First-principles data

When tetragonal rhenium molybdenum sulfide (ReMoS6) [P4/mmm, tetragonal] (at 4 GPa) is calculated with vdW-DF-C09, the volume per atom is 23.9 Å3/atom.